Computed values

formula  symmetry  system  functional  remark  result
beta-Si3N4  -  nitrogen on the silicon site, net spin 0 μB at charge +1 and 1 μB at charge 0  DD-r2SCAN  -  generalised configuration coordinate offset ΔQ between the +1 and 0 charge states 3.26 amu^½ Å; largest atomic displacement between the +1 and 0 charge states 0.43 Å
monoclinic HfO2  -  lithium-for-hafnium substitution, net spin 1 μB at charge -2 and 0 μB at charge -3  HSE06 hybrid DFT  one charge is never the lowest (negative U)  generalised configuration coordinate offset ΔQ between the -2 and -3 charge states 3.05 amu^½ Å; largest atomic displacement between the -2 and -3 charge states 0.27 Å
alpha-quartz SiO2  P3221  Ga on Si's site, net spin 2 μB at charge +1 and 1 μB at charge 0, in a metastable form at charge 0  DD-r2SCAN  -  generalised configuration coordinate offset ΔQ between the +1 and 0 charge states 2.45 amu^½ Å; largest atomic displacement between the +1 and 0 charge states 0.20 Å
diamond cubic Si  Fd-3m  interstitial nitrogen, net spin 1 μB at charge 0 and 0 μB at charge -1, in a metastable form at charge 0  DD-r2SCAN  -  generalised configuration coordinate offset ΔQ between the 0 and -1 charge states 1.80 amu^½ Å; largest atomic displacement between the 0 and -1 charge states 0.33 Å